DFT results

When Be on Ga's site next to a vacancy of Ga in zinc-blende GaAs (F-43m) (charge -1, Cs symmetry, atom: the defect's Be, with 4 As as neighbours) is calculated with r2SCAN (remark: the ground state's spin is unsure; a nearby empty level may soften the modes too much), the maximum eigenvalue of the atom's 3×3 on-site Hessian block (all other atoms frozen) is 6.93 eV/Å², the intermediate principal value of the onsite force-constant tensor Φ$_{ii}$ (all other atoms clamped) is 6.75 eV/Å² and the on-site force constant along the softest direction (all other atoms fixed) is 5.73 eV/Å².

When $\mathrm{H_{i}}$-$\mathrm{Sr_{Hf}}$ in ferroelectric orthorhombic hafnium oxide (charge -1, C1 symmetry, atom: the defect's H, with 1 O, 1 Sr and 1 Hf as neighbours) is calculated with r2SCAN (remark: the structure may be metastable in r2SCAN), the maximum eigenvalue of the atom's 3×3 on-site Hessian block (all other atoms frozen) is 44.9 eV/Å², the intermediate principal value of the onsite force-constant tensor Φ$_{ii}$ (all other atoms clamped) is 3.28 eV/Å², the on-site force constant along the softest direction (all other atoms fixed) is 2.34 eV/Å² and the harmonic ZPE(H) − ZPE(D) is 92 meV.

When interstitial carbon neighboring vanadium on the silicon site in 4H-silicon carbide (P6$_3$mc) (4H polytype, charge +3, Cs symmetry, atom: the defect's C, with 2 C and 1 V as neighbours) is calculated with r2SCAN, the maximum eigenvalue of the atom's 3×3 on-site Hessian block (all other atoms frozen) is 62.1 eV/Å², the intermediate principal value of the onsite force-constant tensor Φ$_{ii}$ (all other atoms clamped) is 23.1 eV/Å² and the on-site force constant along the softest direction (all other atoms fixed) is 10.5 eV/Å².

We ran r2SCAN on $\mathrm{v_{O}}$-$\mathrm{Al_{La}}$ in hexagonal lanthanum oxide (P-3m1) (charge -1, at a 4-fold site of O, C1 but nearly Cs symmetry, atom: the defect's Al, with 3 O as neighbours) and found that its maximum eigenvalue of the atom's 3×3 on-site Hessian block (all other atoms frozen) is 16.8 eV/Å², its intermediate principal value of the onsite force-constant tensor Φ$_{ii}$ (all other atoms clamped) is 13.6 eV/Å² and its on-site force constant along the softest direction (all other atoms fixed) is 11.8 eV/Å².

We ran r2SCAN on $\mathrm{H_{i}}$-$\mathrm{N_{O}}$ in rhombohedral lanthanum aluminate (charge 0, C1 symmetry, atom: the defect's N, with 1 H, 2 Al and 2 La as neighbours) and found that its maximum eigenvalue of the atom's 3×3 on-site Hessian block (all other atoms frozen) is 50.3 eV/Å², its intermediate principal value of the onsite force-constant tensor Φ$_{ii}$ (all other atoms clamped) is 20.9 eV/Å² and its on-site force constant along the softest direction (all other atoms fixed) is 9.81 eV/Å².

We ran r2SCAN on $\mathrm{H_{i}}$-$\mathrm{v_{Ti}}$ in tetragonal strontium titanate (I4/mcm) (charge -3, C1 but nearly Cs symmetry, atom: the defect's H, with 1 O as neighbours) (remark: the perfect host has unstable modes in r2SCAN) and found that its maximum eigenvalue of the atom's 3×3 on-site Hessian block (all other atoms frozen) is 45.6 eV/Å², its intermediate principal value of the onsite force-constant tensor Φ$_{ii}$ (all other atoms clamped) is 1.47 eV/Å², its on-site force constant along the softest direction (all other atoms fixed) is 1.44 eV/Å² and its harmonic ZPE(H) − ZPE(D) is 84 meV.

When $\mathrm{O_{P}}$-$\mathrm{N_{P}}$ in 3C-gallium phosphide (charge -1, C1 symmetry, atom: the defect's O, with 3 Ga as neighbours) is calculated with r2SCAN (remark: the cell may be too small), the maximum eigenvalue of the atom's 3×3 on-site Hessian block (all other atoms frozen) is 14.4 eV/Å², the intermediate principal value of the onsite force-constant tensor Φ$_{ii}$ (all other atoms clamped) is 9.26 eV/Å² and the on-site force constant along the softest direction (all other atoms fixed) is 2.70 eV/Å².

When $\mathrm{Si_{Al}}$-$\mathrm{N_{O}}$ in alpha-alumina (charge +1, C1 symmetry, atom: the defect's Si, with 5 O and 1 N as neighbours) is calculated with r2SCAN, the maximum eigenvalue of the atom's 3×3 on-site Hessian block (all other atoms frozen) is 33.8 eV/Å², the intermediate principal value of the onsite force-constant tensor Φ$_{ii}$ (all other atoms clamped) is 26.4 eV/Å² and the on-site force constant along the softest direction (all other atoms fixed) is 23.5 eV/Å².

We ran r2SCAN on $\mathrm{F_{i}}$-$\mathrm{C_{Ge}}$ in diamond-cubic germanium (at the measured lattice, charge -1, C2v symmetry, atom: the defect's C, with 4 Ge as neighbours) (remark: the cell may be too small) and found that its maximum eigenvalue of the atom's 3×3 on-site Hessian block (all other atoms frozen) is 12.8 eV/Å², its intermediate principal value of the onsite force-constant tensor Φ$_{ii}$ (all other atoms clamped) is 11.5 eV/Å² and its on-site force constant along the softest direction (all other atoms fixed) is 10.2 eV/Å².

When F on O's site next to interstitial H in cubic Sc2O3 (Ia-3) (charge -1, C1 symmetry, atom: the defect's H, with 4 Sc and 6 O as neighbours) is calculated with r2SCAN, the maximum eigenvalue of the atom's 3×3 on-site Hessian block (all other atoms frozen) is 7.20 eV/Å², the intermediate principal value of the onsite force-constant tensor Φ$_{ii}$ (all other atoms clamped) is 5.67 eV/Å², the on-site force constant along the softest direction (all other atoms fixed) is 2.90 eV/Å² and the harmonic ZPE(H) − ZPE(D) is 63 meV.

We ran r2SCAN on B on Ga's site next to interstitial Li in wurtzite GaN (P63mc) (charge +1, Cs symmetry, atom: the defect's B, with 4 N and 1 Li as neighbours) and found that its maximum eigenvalue of the atom's 3×3 on-site Hessian block (all other atoms frozen) is 23.0 eV/Å², its intermediate principal value of the onsite force-constant tensor Φ$_{ii}$ (all other atoms clamped) is 13.4 eV/Å² and its on-site force constant along the softest direction (all other atoms fixed) is 10.3 eV/Å².

We ran r2SCAN on $\mathrm{H_{i}}$-$\mathrm{C_{As}}$ in cubic boron arsenide (charge 0, C3v symmetry, atom: the defect's C, with 1 H and 3 B as neighbours) and found that its maximum eigenvalue of the atom's 3×3 on-site Hessian block (all other atoms frozen) is 20.4 eV/Å², its intermediate principal value of the onsite force-constant tensor Φ$_{ii}$ (all other atoms clamped) is 20.3 eV/Å² and its on-site force constant along the softest direction (all other atoms fixed) is 20.3 eV/Å².

We ran r2SCAN on Si on Hf's site next to Si on Hf's site in HfSiO4 (I41/amd) (charge +2, C1 symmetry, atom: one of the defect's two Si, with 4 O as neighbours) (remark: further local modes may be missing) and found that its maximum eigenvalue of the atom's 3×3 on-site Hessian block (all other atoms frozen) is 66.1 eV/Å², its intermediate principal value of the onsite force-constant tensor Φ$_{ii}$ (all other atoms clamped) is 40.2 eV/Å² and its on-site force constant along the softest direction (all other atoms fixed) is 26.5 eV/Å².

We ran r2SCAN on $\mathrm{C_{O}}$-$\mathrm{C_{O}}$ in HZO (HfZrO$_4$) (Pc) (polar orthorhombic phase, Hf and Zr in alternate (001) planes, charge +4, at a 4-fold site of O, C1 symmetry, atom: one of the defect's two C, with 1 C, 2 Zr, 2 Hf and 4 O as neighbours) (remark: the structure may be metastable in r2SCAN) and found that its maximum eigenvalue of the atom's 3×3 on-site Hessian block (all other atoms frozen) is 53.2 eV/Å², its intermediate principal value of the onsite force-constant tensor Φ$_{ii}$ (all other atoms clamped) is 25.1 eV/Å² and its on-site force constant along the softest direction (all other atoms fixed) is 9.70 eV/Å².

When $\mathrm{Si_{Zr}}$-$\mathrm{Ga_{Zr}}$ in m-zirconia (charge -1, C1 symmetry, atom: the defect's Si, with 4 O as neighbours) is calculated with r2SCAN, the maximum eigenvalue of the atom's 3×3 on-site Hessian block (all other atoms frozen) is 44.6 eV/Å², the intermediate principal value of the onsite force-constant tensor Φ$_{ii}$ (all other atoms clamped) is 40.4 eV/Å² and the on-site force constant along the softest direction (all other atoms fixed) is 29.1 eV/Å².

When interstitial O in cubic Y2O3 (Ia-3) (charge 0, C1 symmetry, atom: the defect's O, with 1 O and 3 Y as neighbours) is calculated with r2SCAN, the maximum eigenvalue of the atom's 3×3 on-site Hessian block (all other atoms frozen) is 24.7 eV/Å², the intermediate principal value of the onsite force-constant tensor Φ$_{ii}$ (all other atoms clamped) is 17.3 eV/Å² and the on-site force constant along the softest direction (all other atoms fixed) is 4.53 eV/Å².

We ran r2SCAN on N on O's site next to interstitial H in α-quartz GeO2 (P3121) (charge 0, C1 symmetry, atom: the defect's N, with 1 H and 2 Ge as neighbours) and found that its maximum eigenvalue of the atom's 3×3 on-site Hessian block (all other atoms frozen) is 50.5 eV/Å², its intermediate principal value of the onsite force-constant tensor Φ$_{ii}$ (all other atoms clamped) is 40.8 eV/Å² and its on-site force constant along the softest direction (all other atoms fixed) is 7.44 eV/Å².

When Si on Ga's site next to interstitial O in β-Ga2O3 (C2/m) (charge -1, at a 4-fold site of Ga, C1 symmetry, atom: the defect's Si, with 5 O as neighbours) is calculated with r2SCAN (remark: the structure may be metastable in r2SCAN), the maximum eigenvalue of the atom's 3×3 on-site Hessian block (all other atoms frozen) is 37.2 eV/Å², the intermediate principal value of the onsite force-constant tensor Φ$_{ii}$ (all other atoms clamped) is 34.0 eV/Å² and the on-site force constant along the softest direction (all other atoms fixed) is 28.7 eV/Å².

We ran r2SCAN on $\mathrm{H_{i}}$-$\mathrm{Sn_{C}}$ in cubic diamond (carbon) (charge +1, nearly C3v symmetry, atom: the defect's H, with 1 C as neighbours) and found that its maximum eigenvalue of the atom's 3×3 on-site Hessian block (all other atoms frozen) is 38.3 eV/Å², its intermediate principal value of the onsite force-constant tensor Φ$_{ii}$ (all other atoms clamped) is 6.77 eV/Å², its on-site force constant along the softest direction (all other atoms fixed) is 6.28 eV/Å² and its harmonic ZPE(H) − ZPE(D) is 104 meV.

When $\mathrm{O_{P}}$-$\mathrm{N_{P}}$ in zincblende indium phosphide (F-43m) (charge +1, Cs symmetry, atom: the defect's O, with 3 In as neighbours) is calculated with r2SCAN (remark: the structure may be metastable in r2SCAN), the maximum eigenvalue of the atom's 3×3 on-site Hessian block (all other atoms frozen) is 8.52 eV/Å², the intermediate principal value of the onsite force-constant tensor Φ$_{ii}$ (all other atoms clamped) is 8.47 eV/Å² and the on-site force constant along the softest direction (all other atoms fixed) is 2.75 eV/Å².